DFT results

## Pd2Ni2GeSi (space group P-6)
DFT (PBE) results
lattice constant a: 6.250 Å
lattice constant c: 7.067 Å
density: 8.980 g/cm³
mean distance to the nearest neighbour: 2.401 Å
shortest distance from Ge to its first shell of neighbours: 2.387 Å
longest distance from Ge to its first shell of neighbours: 2.673 Å